First-principles data

InKSSe2Si (C2/m) was studied in r2SCAN+rVV10, where its electron effective mass along [010] equals 0.75 m_e, its electron effective mass me* at 11° from a equals 0.91 m_e and its electron effective mass in a direction tilted 11 degrees from the perpendicular to the ab plane equals 2.4 m_e.
Within r2SCAN meta-GGA, Ir2PtW (Ama2) is found to have a bare Drude plasma energy of 3.34 eV, a lowest bare plasma energy over all polarisations of 2.87 eV, a total solar absorptance of an opaque surface of 39 %, a daylight transmission at 10 nm thickness of 12 %, a width of the hyperbolic region of 0.00 eV and an average interband contribution to Im(ε) in the 800–2500 nm range of 50.
Within r2SCAN meta-GGA, Ge4Zr5 (P63/mcm) is found to have a maximum ρλ over the transport axes of 31.0 ×10⁻¹⁶ Ω m².
Within r2SCAN+rVV10, BaSe4Sn2Tl2 (C2/m) is found to have a mean atomic volume of 31.2 A^3/atom.
Within r2SCAN meta-GGA, Al4Co2NiPt (R-3m) (remark: metallic, and in good metals electrons carry most of the heat) is found to have a bulk modulus divided by modulus of rigidity of 1.74, a longitudinal wave velocity of 6.25 km/s, a transverse wave speed cT of 3.56 km/s, an average sound velocity of 3.96 km/s, a Debye temperature of 509 K and a minimum lattice thermal conductivity of 1.4 W m⁻¹ K⁻¹.
Within r2SCAN+rVV10, Bi2Se7Sn4 (C2/m) is found to have an elastic constant C44 of 13.2 GPa, an elastic constant C55 of 35.3 GPa, an elastic constant C66 of 5.5 GPa, an elastic constant C15 of 18.3 GPa, an elastic constant C25 of -1.6 GPa and an elastic constant C35 of -14.1 GPa.
AuCaPdSn2 (P4/nmm) was studied in r2SCAN meta-GGA, where its Fermi-level density of states g(EF) in the presence of SOC equals 0.40 per eV per atom.
Within r2SCAN meta-GGA, F6HfLiRb (P-31c) is found to have a F-site Vzz of 2.49 ×10²¹ V/m² and a fluorine electric field gradient (EFG) asymmetry parameter of 0.18.